DFT results

compound & space group & case & method & remark & WF [eV] \\
\hline
MgY8S4 & I4/m & (101) surface, 7.3 Å film & PBEsol & - & 3.11 \\
RhCu4Zn5 & P4/mmm & (101) surface, 8.7 Å film & r²SCAN & - & 4.29 \\
Zr5Mo & P4/mmm & (101) slab, d_slab = 6.4 Å & r²SCAN & - & 3.39 \\
Rh2Ge & Pnma & (100) surface, 5.4 Å film & HISS & - & 4.94 \\
Pt5Ni & P-62m & (10-10) surface, 8.1 Å film & HSE06 & doubtful: the cells may be in different spin or electronic states, so their differences needn't come from the stated change & 4.94 \\
ScNbRuRh & F-43m & (110) slab, d_slab = 11.2 Å & r2SCAN-L & - & 4.12 \\
Lu2PbCl2 & R-3m & 2D sheet, 1-layer-thick film & vdW-DF-cx & - & 3.38 \\
SrCu3Ge2 & C2/m & (110) slab, d_slab = 7.8 Å & WC & - & 3.14 \\
Ca5Ag4Zn & P4/mmm & (101) surface, 3.6 Å film & r2SCAN+rVV10 & - & 3.14 \\
Ir2Sn3 & C2/c & (110) slab, d_slab = 10.3 Å & HSE12 & - & 4.52 \\
Ba2In3Bi2 & C2/m & (100) slab, d_slab = 11.5 Å & HSE06 & - & 3.30 \\
BaRhGe3 & I4mm & (100) slab, d_slab = 4.5 Å & PBEsol & - & 3.56 \\
CoAg3Cu2 & P3m1 & (11-20) slab, d_slab = 5.4 Å & PBEsol & - & 4.35 \\
Zr2NiCu & P21/m & (100) slab, d_slab = 9.9 Å & HSE06 & - & 3.84 \\
Ru5Rh & P-6m2 & (11-20) slab, d_slab = 8.1 Å & SOGGA & - & 4.47 \\
NpFe2Si2 & I4/mmm & (100) slab, d_slab = 3.9 Å & PBEsol & - & 4.40 \\
Ba2ZnSn & Fm-3m & (110) surface, 5.8 Å film & sX-LDA & doubtful & 2.67 \\
Ni2CuIn2 & - & (11-20) thin film, ~8 Å thick, indexed on the ordered crystal's axes, outermost In replaced by Al & r²SCAN & - & 4.51 \\
Rh3In4 & R-3m & (0001) slab, d_slab = 14.5 Å & PBEsol & - & 4.34 \\
Ti3MoRh2 & P4/mmm & (110) slab, d_slab = 8.8 Å & vdW-DF3-opt1 & - & 4.50 \\
GaAlGe & F-43m & (110) slab, d_slab = 4.4 Å & mBEEF & - & 4.45 \\
SrScAs & I4/mmm & (100) slab, d_slab = 8.7 Å & HSE06 & - & 3.06 \\
MgScPd4Sn2 & R-3m & (11-20) slab, d_slab = 4.6 Å & r²SCAN & - & 3.98 \\
Mo2Zn & P-3m1 & (10-10) surface, 19.1 Å film & PBEsol & - & 4.04 \\
RhIn2 & Fm-3m & (111) slab, d_slab = 10.9 Å & HSE06 & doubtful & 4.00 \\
NiCu & I41/amd & (001) slab, d_slab = 12.2 Å & PBEsol & - & 5.01 \\
Ti2VSi6 & C222 & (001) slab, d_slab = 6.5 Å & HSE06 & - & 3.57 \\
HfTaAu & P4/nmm & (100) slab, d_slab = 6.9 Å & PBEsol & - & 3.91 \\
Mn5ZnGa2 & I4/mmm & (100) slab, d_slab = 5.6 Å & HSE12 & doubtful & 4.27 \\
Ag3Zn4Al4 & P-1 & (100) slab, d_slab = 9.4 Å & r²SCAN & - & 4.36 \\
CoNi2Au3Sn6 & C2/m & (100) surface, 12.7 Å film & r2SCAN+rVV10 & - & 4.70 \\
V2GaC & P63/mmc & (10-10) slab, d_slab = 10.0 Å & r²SCAN & - & 4.01 \\